Calculated properties

When interstitial C in β-Si3N4 (P63/m) (charge -2, C1 symmetry) is calculated with HSE06 at r2SCAN's lattice, the C–N bond length at the defect is 1.482 Å.